Simulation summary

At the r2SCAN on HSE06 geometries level, a V_{Zn}-Sn_{Zn} pair in ZnO (charge +1, spin 1/2, about C1 symmetry, nucleus: Zn with 4 O at 1.97 to 1.98 Å, 3.55 Å from the atom with the most spin) (remark: the isotropic part lacks core polarization) shows an isotropic hyperfine coupling constant of ⁶⁷Zn of -3.98 MHz and a ⁶⁷Zn anisotropic hyperfine constant b (A∥ = a + 2b) of -0.44 MHz.
At the HSE level, the Zn_{In} defect in InGaZnO₄ (P2/m, No. 10) (Ga and Zn ordered in rows, charge 0, spin 1/2, on the In site with 6 O at a mean 2.19 Å, about C2h symmetry, nucleus: Zn with 4 O at 1.97 to 2.00 Å, 2.0 Å from the atom with the most spin, mean of 4 alike) (remark: the isotropic part lacks core polarization) shows an isotropic hyperfine coupling constant of ⁶⁷Zn of -9.59 MHz and a ⁶⁷Zn anisotropic hyperfine constant b (A∥ = a + 2b) of 1.29 MHz.